First-principles data

* an O vacancy near the interface of amorphous SiO2 on amorphous InGaZnO4, 5.5 Å into the amorphous SiO2 from interface 1, total charge +1, reaction: among the atoms of Si-H-Si, a step that breaks O-Si and Si-H and forms In-O, O-H and Si-Si: HISS (remark: one path at one site in one model; not checked against measurements) reaction energy ΔEr (EFS − EIS) 1.79 eV
* clean amorphous InGaZnO4 surface, Cl atom (in Cl5Si2; bonded to Si; one of 4 alike) of reacted Si2Cl6 (split into Cl5Si2 (on O and Zn) and Cl (on Ga)), coverage = 0.86/nm2: r2SCAN on r2SCAN+rVV10 geometries (remark: one small patch, and a learned potential made the glass; other products may be lower) ground-state Bader charge of Cl -0.75 e, Bader charge on core-ionised Cl, counting the hole's positive charge 0.00 e, increase in the adsorbate's Bader electron population with the core hole (an overestimate of the charge transfer) 0.13, range of initial-state Cl 2p3/2 core-level shifts among like atoms (max − min) 0.45 eV
* amorphous Si3N4 with 4.3 NH2 and 4.3 NH per nm², tetrakis(dimethylamido)hafnium adsorbed on a full inhibitor layer of trichloro(propyl)silane (bound by Si(nPr)Cl3 + H* → SiC3H7Cl2* + HCl; 2.6 per nm²), less one molecule per cell,, 1.16 nm² cell: optB88-vdW//r2SCAN+rVV10 (remark: not checked against measurements; a better pose may have been missed; one patch of a glass that a learned potential made; the slab has a lower form) adsorption energy for molecular (undissociated) adsorption, negative if favorable -0.87 eV
* fluorinated β-Ga2O3(010), with 11.6 F per nm², reaction GaCl2* + F* + SiCl4(g) → GaCl3* + SiFCl3(g) at a top Ga atom (originally bonded to 3 F and 2 O), 1.37 nm² cell: rev-vdW-DF2//r2SCAN+rVV10 (remark: not checked against measurements; a state may be metastable; the surface is metastable, as it has a lower form) ligand-uptake reaction energy -0.17 eV
* electron-induced dipolar dissociation of gaseous CH2OH into CH2⁺ and OH⁻, parent molecule: hydroxymethyl radical: r2SCAN-D4//ωB97X-D3(BJ) (remark: not checked against measurements) thermochemical threshold at 0 K 13.37 eV
* aqueous-phase conversion of [TaF(OH)5]⁻ to [TaOF(OH)4]²⁻ with release of H⁺: ωB97M-V/SMD//B3LYP-D4 with 12 explicit outer waters (remark: this method missed its lab check; the method's mean absolute error on like measurements is 1.6 log units) ionisation constant pKa at 25 °C 6.2, standard Gibbs free energy of reaction at 25 °C 35.3 kJ mol⁻¹
* B20 CoSi in P2_13, Al on the Co site (Al_Co): RPBE (remark: not checked against measurements) relaxation volume ΔV_rel 7.2 Å3, slope of the defect formation energy versus biaxial strain in the (001) plane (tensile positive) -112 meV/%, ∂E_form/∂ε for [100] uniaxial loading with free lateral relaxation, tensile strain positive -40 meV/%
* amorphous In-Ga-Zn oxide (In:Ga:Zn = 3:1:1), O atom (neighbours In at 2.05 Å (which has 5 O), In at 2.11 Å (4 O), In at 2.13 Å (5 O); 3.69 Å from the defect) at an O vacancy holding one H (charge 0; as H on metal; the missing O was bonded to 3 In; nearest metals In at 1.9 Å, In at 2.1 Å, In at 2.5 Å, Zn at 2.6 Å and In at 3.6 Å): HSE06 on r2SCAN geometries (remark: not checked against measurements; a learned potential made the glass; this form is never the stable one in HSE06) ¹⁷O a_iso -24.5 MHz, principal ¹⁷O HFCC (smallest in magnitude) -15.4 MHz, ¹⁷O hyperfine principal value (intermediate in magnitude) -15.7 MHz, largest-magnitude ¹⁷O A-tensor principal component -42.5 MHz
* CuAl2 in I4/mcm, O bound to the Cu vacancy, O adjacent to 4 Al: DFT (r2SCAN) O LVM energy (lowest of 3 modes, fixed host) 46 meV, O LVM energy (middle of 3 modes, fixed host) 50 meV, highest of the three localised-mode energies of oxygen (frozen host) 56 meV
* solid In2(C2H7N2)2(Me)4 (C2H7N2 has SMILES CN(C)[NH-]), hypothetical molecular crystal isostructural with the Ga analogue, space group P-1, 1 f.u. per primitive cell: rev-vdW-DF2 (remark: this method missed its lab check on differences between like compounds; melting and decomposition are ignored; this method overstates metal-organics' vapor pressures, on average over tenfold; the real compound may be bridged, and far less volatile; this functional's sublimation energies depend on the pseudopotentials) log10 VP (Pa, 0 °C) -1.1, log10 VP (Pa, 25 °C) 0.4, log10 VP (Pa, 50 °C) 1.7, log10 VP (Pa, 100 °C) 3.8, equilibrium sublimation temperature at p = 1 Torr 331 K
* amorphous indium gallium zinc oxide with an atomic ratio of In:Ga:Zn = 3:1:2, In atom (bonded to 6 O at 2.07 to 2.62 Å), sample 6, generated by quenching, no defect introduced: r2SCAN with semicore states (remark: such values missed their lab check, which had only other elements; a learned potential made the glass) ¹¹⁵In nuclear quadrupole coupling constant (C_Q) -227 MHz
* CH2C adsorbed on N-terminated ε-TaN(10-11): r2SCAN+rVV10//rev-vdW-DF2 (remark: the same calculation in rev-vdW-DF2 missed its lab check) formation energy relative to CH4(g) and H2(g) 1.58 eV
* gas-phase dissociative ionization e⁻ + ZnH(OSiMe3) → Zn(OSiMe3)⁺ (rearranged) + H + 2 e⁻: r2SCAN-D4//ωB97X-D3(BJ) (remark: not checked against measurements) thermochemical threshold at 0 K 9.56 eV
* dissociation step *CH2C → *CH2 + *C on the Al-terminated (100) facet of RuAl: harmonic transition-state theory on RPBE//rev-vdW-DF2 log10(k1/s⁻¹), forward step, T = 200 °C -3.6, log10(k1/s⁻¹), forward step, T = 300 °C -0.7, log10(k1/s⁻¹), forward step, T = 400 °C 1.4, log10(k_rev/s⁻¹) at 300 °C, per site at unit coverages 1.9
* diamond cubic Si in Fd-3m, Ge substitutional next to Fe at an interstitial site (Ge_Si–Fe_i), charge +1, spin 3/2, about Cs symmetry, nucleus: Si with 4 Si at 2.35 to 2.39 Å and 1 Fe at 2.78 Å, 2.78 Å from the atom with the most spin, mean of 2 alike: PBEsol on HSE06 geometries (remark: the isotropic part lacks core polarization) Fermi-contact hyperfine coupling a for silicon-29 -4.85 MHz, axial component b of the ²⁹Si hyperfine tensor (A∥ = a + 2b) 0.74 MHz
* amorphous indium gallium zinc oxide with an atomic ratio of In:Ga:Zn = 2:1:1, O atom (bonded to 1 In, 1 Ga and 1 Zn; to 2 In, 1 Ga and 1 Zn without the defect; 2.73 Å from the defect) at an O vacancy holding one H (charge +1; as H on metal; the missing O was bonded to 2 In and 1 Ga; nearest metals In at 2.1 Å, In at 2.4 Å, Zn at 2.6 Å, Ga at 2.7 Å and Zn at 3.1 Å): DFT (r2SCAN) (remark: such values missed their lab check; a learned potential made the glass) ¹⁷O quadrupole coupling C_Q (eQV_zz/h) -3.84 MHz, ηQ 0.76
* reaction MoCl6(g) + e⁻ → MoCl5⁺(g) + Cl(g) + 2e⁻: PBE0-D3(BJ)//ωB97X-D3(BJ) (remark: not checked against measurements) thermochemical threshold at 0 K 10.48 eV
* polar orthorhombic (Pca21) ZrO2 with Sr on 6.25% of the cation sites and compensating vacancies on 3.12% of the O sites, (111) film at 0% biaxial strain, one quasi-random Zr30Sr2O62 cell, single domain, axis 1 the long one and 3 along the polarization as counted from fluorite: DFT-LDA (remark: not checked against measurements) piezoelectric stress coefficient e33 -1.72 C/m², piezoelectric stress coefficient e31 -0.68 C/m², piezoelectric stress coefficient e32 -1.95 C/m², piezoelectric stress coefficient e15 -0.14 C/m², piezoelectric stress coefficient e24 0.64 C/m²
* gas-phase dissociation Mo(PhEt)(CO) → Mo(PhEt) + CO, PhEt: ethylbenzene: PBE0-D3(BJ)//ωB97X-D3(BJ) (remark: not checked against measurements) bond cleavage energy at 0 K 2.22 eV
* cubic diamond (C), Cl at an interstitial site (Cl_i), [defect] = 1×10²⁰ cm⁻³, q = +1, ignoring scattering from mobile carriers: r2SCAN + T-matrix and Boltzmann transport (remark: this method missed its lab check on dopants that give free carriers) lattice thermal conductivity at 300 K with defect scattering from force-constant changes only (defect mass neglected) 536 W/m-K
* an isolated pair of neutral Si and Rb atoms, lowest electronic state found, positive if the Rb end is positive: scalar-relativistic r2SCAN dipole moment with the atoms 0.2 Å apart 1.69 D, dipole moment with the atoms 0.25 Å apart 1.09 D, dipole moment with the atoms 0.3 Å apart 0.73 D, dipole moment with the atoms 0.35 Å apart 0.87 D, dipole moment with the atoms 0.4 Å apart 1.22 D, dipole moment with the atoms 0.45 Å apart 1.46 D
* PtAl in P2_13, freestanding 2.19-nm-thick (100)-oriented thin film, 18-atomic-layer slab, Al/Pt termination on both sides, each cut 0.92 Å above the adjacent Al/Pt layer: DFT (r2SCAN) (remark: this method missed its lab check on elements' work functions) work function 4.52 eV
* the gas-phase dissociative ionization e⁻ + ZnEt(OH) → ZnEt + OH⁺ + 2 e⁻: r2SCAN-D4//ωB97X-D3(BJ) (remark: not checked against measurements) thermochemical threshold at 0 K 17.20 eV
* gaseous W(CO)3, name: tricarbonyltungsten: ωB97X-D3(BJ) zero-point vibrational energy 0.690 eV, minimum harmonic frequency ω_min 91 cm^-1, highest harmonic frequency 2098 cm^-1
* bare molybdenum(110), tricarbonyl(trimethylenemethane)ruthenium adsorbed on a full inhibitor layer of 3-hexyne (bound by hexyne → C6H9* + ½ H2; 3.3 per nm²), less one molecule per cell,, cell footprint 1.54 nm², gas pressure set to 10 Pa: transition-state theory on rev-vdW-DF2//r2SCAN+rVV10 (remark: not checked against measurements; with estimated vibrations) log10 of the equilibrium fractional coverage by the intact molecule at 250 °C, ignoring reactions -1.4
* pristine (100) surface of TiN, reaction [C6H6N]* + SiH2I2 → I* + [C6H6N]SiH2I* at a full inhibitor layer of aniline (bound by aniline → C6H6N* + ½ H2; 4.5 per nm²), less one molecule per cell,, lateral cell area: 1.78 nm²: rev-vdW-DF2//r2SCAN+rVV10 (remark: not checked against measurements; a product has no bond to the surface, and might desorb; other bonds change too) adsorbed-product state energy with respect to the isolated reactants -0.33 eV
* antipolar orthorhombic (Pbca) ZrO2 with Ba on 3.12% of the cation sites and compensating vacancies on 1.56% of the O sites, clamped to the polar phase's (111) plane at 0% biaxial strain, in its own lowest orientation, one quasi-random Zr31BaO63 cell: DFT (PBEsol) (remark: not checked against measurements) shortest pseudocubic lattice parameter 5.040 angstrom, median of the three pseudocubic lattice parameters 5.106 angstrom, max(apc, bpc, cpc) 5.273 angstrom
* gas-phase reaction WO2Br2 + H2 → WO2HBr + HBr: ωB97M(2)//PBE0-D3(BJ) (remark: not checked against measurements) single-step enthalpy barrier at 298 K from separated reactants 151.3 kJ mol⁻¹
* short-circuited Ag(111)/wurtzite AlN(0001)/Ag(111) capacitor, 8 cation layers thick, fcc Ag strained to match the film, abrupt interfaces, single domain: LDA on r2SCAN+rVV10 geometries (remark: not checked against measurements; the electrode is strained by up to 5.3%; an electrode reconstructed) Ez in the film (+z along the out-of-plane polarization) -6.8 MV/cm
* added W atom in a-Zr41Si11N48, initially placed in the largest voids and relaxed, averaged over sites: RPBE on r2SCAN geometries (remark: the same calculation in r2SCAN missed its lab check; a learned potential made the glass; single hops understate the barrier to diffusion) min Em (single hop) 1.39 eV, solution energy at the saddle point of the lowest-barrier hop, relative to bulk W 3.06 eV
* Pt2Ga3 in P-3m1, cell and coordinates from the r²SCAN meta-GGA: DFT (r2SCAN) ρ₀λ product along a (constant mean free path approximation) 13.1 ×10⁻¹⁶ Ω m², resistivity–mean free path product for transport along c, constant-λ approximation 25.4 ×10⁻¹⁶ Ω m², resistivity times electron mean free path (same λ for all states, from the directional mean of the conductivity) 15.7 ×10⁻¹⁶ Ω m²
* EI fragmentation Ru(CO)4(PF3) + e⁻ → [CO]⁺ + Ru(CO)3(PF3) + 2e⁻ (gas phase): PBE0-D3(BJ)//ωB97X-D3(BJ) (remark: not checked against measurements) thermochemical threshold at 0 K 15.55 eV